First-principles data

HSE06 ΔSCF on r2SCAN geometries gives N on O's site next to Ti on Ga's site in beta-Ga2O3 (space group C2/m) (charge 0, on the O site with 3 Ga at 1.84 to 1.94 Å and the Ga site with 6 O at 1.94 to 2.07 Å, atom: Ga with 1 N at 1.85 Å and 3 O at 1.85 to 1.88 Å, 1.9 Å from the defect) (remark: such values missed their lab check, which had only other elements) a Ga 2p binding energy shift with respect to the corresponding site in the pristine bulk of -0.41 eV and a Ga 2p XPS chemical shift vs. the mean of all gallium sites in the defect-free crystal of -0.36 eV. PBEsol ΔSCF on HSE06 geometries predicts that a Ga atom (bonded to 2 O at 1.84 to 1.97 Å and 2 N at 1.94 to 1.95 Å; 2.1 Å from the defect's centre; 0.3 Å into the GaN from the interface at the Ga face (0001) of GaN) at interstitial H (charge +1; 1.3 Å into the GaN from the interface at the Ga face (0001) of GaN) in a stack of GaN(0001) with an overlayer of Al2O3 (remark: atoms' shifts narrowly missed their lab check; one small model of the interface; the glass has partly ordered) has a Ga 2p BE shift (reference: mean line position inside defect-free GaN) of 1.12 eV, a Ga 2p core-level shift in the initial-state approximation, relative to the average for atoms inside the GaN in the absence of the defect of 0.84 eV and a core-hole relaxation part of the Ga 2p chemical shift with respect to the mean line inside the defect-free GaN of 0.28 eV. HSE06 ΔSCF on r2SCAN geometries predicts that a Ga atom (with a share of the trapped electrons; neighbours O at 1.90, 2.07 and 2.23 Å; nearest metal Ga at 2.99 Å; 1.5 Å from the defect) at an O vacancy (charge 0; the missing O was bonded to 3 Ga; nearest metals Ga at 1.5 Å, Ga at 2.0 Å, Ga at 2.1 Å, In at 3.5 Å and Ga at 3.7 Å) in non-crystalline In-Ga oxide of metal composition In:Ga = 1:5 (remark: not checked against measurements; a learned potential made the glass) has an E_B(Ga 2p) − ⟨E_B(Ga 2p, defect-free film)⟩ of -0.76 eV. HSE06 ΔSCF on r2SCAN geometries gives a Ga atom (neighbours O at 1.84, 1.85 and 1.91 Å; H at 1.64 Å; nearest metal Zn at 2.71 Å; 1.64 Å from the defect) at an O vacancy holding one H (charge +1; as H on metal; the missing O was bonded to 2 In and 1 Ga; nearest metals Ga at 1.9 Å, In at 2.3 Å, In at 2.3 Å, Zn at 3.0 Å and In at 3.7 Å) in amorphous InGaZnO_x (In/Ga/Zn molar ratio 1/2/1) (remark: not checked against measurements; a learned potential made the glass; without the cell's charged background, about 0.2 eV higher per unit of positive charge) an E_B(Ga 2p) − ⟨E_B(Ga 2p, defect-free film)⟩ of 0.20 eV.